At the HSE06 level, ordered Sr0.5Ca0.5O (space group P-3m1) shows a mass density of 4.335 g/cm³, an average distance from each atom to its closest neighbor of 2.481 Å, a lattice parameter a of 3.427 Å and a c lattice constant of 24.05 Å.

According to GGA-PBEsol, AgBaFTe (space group P4/nmm) has a mass density of 6.830 g/cm³, an average distance from each atom to its closest neighbor of 2.747 Å, a lattice parameter a of 4.486 Å, a c lattice constant of 9.466 Å and an avg. NN distance at the Ba site (4 neighbors) of 2.647 Å.